First-principles data

1. Mo [Im-3m], cleavage through a sheet of Sc on Mo sites in the (100) plane, 2.52 Sc per nm² or 1 per 4 primitive cells of the plane, neutral cell, cut between atomic planes 1.58 Å apart: r2SCAN+rVV10 on r2SCAN geometries (remark: the same calculation in r2SCAN missed its lab check; r2SCAN probably overstates the clean faces' magnetism) segregation energy per Sc atom from the bulk to the relaxed fracture surface (negative for an embrittler) -1.67 eV, relative change in relaxed cleavage energy compared with the pristine crystal -9.0 %